* bare Ru(0001), surface Ru atom (bonded to H and 9 Ru, and to Si of the adsorbate; 0.1 Å above the adsorbate-free surface's top heavy atom; one of 3 alike) beside the adsorbed product of the step SiH2* → SiH* + H* (earlier: SiH4 dissociates at its bond to H, then the fragment gives H to the face), coverage 0.99 per nm²: PBEsol ΔSCF on r2SCAN+rVV10 geometries (remark: its lab check passed, but had no case like this; one H had left the Si atom beforehand, which the equation doesn't show; the product may have lower forms) Ru 3d5/2 binding energy (referenced to the Fermi level, calibrated to one measured line) 279.67 eV, Ru 3d5/2 core-level shift with respect to the substrate line -0.32 eV
* clean RuAl(110) surface, surface Ru atom (bonded to 6 Al and 4 Ru, and to In of the adsorbate; level with the adsorbate-free surface's top heavy atom; one of 2 alike) beside reacted InMe3 (split into CH3In (on Al and Ru) and 2 × CH3 (on Al and Ru)), adsorption density 1.00 nm⁻²: RPBE ΔSCF on r2SCAN+rVV10 geometries (remark: its lab check passed, but had no case like this; its calibration, in a metal, may not carry over; other products may be lower) Ru 3d5/2 binding energy (referenced to the Fermi level, calibrated to one measured line) 278.67 eV